| Formula | Symmetry | System | Theory | Result | observed |
|---|---|---|---|---|---|
| Re1 Si8 W3 | Cmmm, #65 | - | r2SCAN meta-GGA | bulk modulus B 237 GPa | - |
| BaSmAlO4 | P212121 | - | r2SCAN meta-GGA | ρ 6.39 g/cm^3; energy relative to competing phases 13 meV atom⁻¹ | - |
| Mg9 Sb2 Te6 | P-42m, #111 | - | r2SCAN+rVV10 | E_f -0.79 eV atom⁻¹ | - |
| BaSnS2 | P21/c | - | HSE06 hybrid DFT | calculated band-gap energy 2.33 eV | band gap = 2.4 eV (monoclinic) |
| Ca17CuMo5ReO36 | P1 | - | HSE06 hybrid DFT | calculated E_g (with SOC) 1.61 eV | - |
| Co2 Hg2 Ta3 | I4/mmm, #139 | - | r2SCAN meta-GGA | E_f 0.05 eV atom⁻¹ | - |
| B8 Hf1 In6 O24 Pb1 | R-3, #148 | - | r2SCAN meta-GGA | clamped-ion permittivity ε_∞ computed with the r2SCAN functional 3.59 | - |
| HgF2 | P-3m1 | - | r2SCAN+D4 | E_f -1.54 eV atom⁻¹ | HgF2 (Fm-3m): formation enthalpy = -405 kJ/mol (298 K) |
| sodium dimolybdate | C2/m, #12 | - | r2SCAN meta-GGA | E_f -2.18 eV atom⁻¹ | Na2Mo2O7 (orthorhombic, Cmce): formation enthalpy = -2361 kJ/mol, or -2.2246 eV/atom (298 K) |
| LiCaYMg3N4 | P1 | - | HSE06 hybrid DFT | calculated minimum direct band gap 3.28 eV; calculated E_g (with SOC) 3.18 eV | - |
| Cu2TiO3 | Fd-3m | (111) surface | r2SCAN meta-GGA | γ_surf 0.66 J/m^2 | - |
| strontium magnesium molybdate | I4/m, #87 | - | r2SCAN meta-GGA | E_f -2.91 eV atom⁻¹ | - |
| actinium phosphide | Fm-3m, #225 | - | HSE06 hybrid DFT | calculated band-gap energy 0.56 eV | - |
| F5 Sb1 Sn1 | Cc, #9 | - | HSE06 hybrid DFT | calculated band-gap energy 4.74 eV | - |
| Sc2NiGe6 | Cmmm | (100) surface, no spin | r2SCAN meta-GGA | vacuum work function 4.37 eV | - |
| Fe1 I12 Pt5 | I-4m2, #119 | - | r2SCAN+rVV10 | V/N 36.4 Å³/atom | - |
| Pd1 S2 Sr1 | I41/amd, #141 | - | HSE06 hybrid DFT | calculated minimum direct band gap 2.34 eV | - |
| Ge5 S6 | F-43m, #216 | (110)-oriented surface | r2SCAN meta-GGA | γ_surf 0.40 J/m^2 | - |
| MgPd4 | I4/m | (231) surface | r2SCAN meta-GGA | vacuum work function 4.50 eV | - |
| Sn2(AsO4)(PO4)(OH)2·2H2O | P-1, #2 | - | r2SCAN meta-GGA | V/N 11.3 Å³/atom | - |
| Ag1 Cs2 | P42/mnm, #136 | - | r2SCAN meta-GGA | net magnetic moment μ 0.25 μ_B/atom | - |
| ordered Mg0.5Cd0.5BeS2 | C2221, #20 | P substitutional on S (P(S)) | r2SCAN, against HSE06's band edges | donor ionization energy 2.69 eV; trap depth of the deepest defect level, relative to the nearest band edge 1.62 eV; defect acceptor level above the valence band edge 1.62 eV; classical barrier for nonradiative carrier capture 1.88 eV; acceptor PL peak energy 1.91 eV | - |
| 4H polytype of indium arsenide | - | - | HSE06 hybrid DFT | calculated band-gap energy 0.45 eV | InAs (phase not stated): band gap = 0.36 eV (300 K, thermal band gap) |
| I3 Li1 Y2 | I4/mmm, #139 | - | r2SCAN meta-GGA | bulk modulus B 21 GPa | - |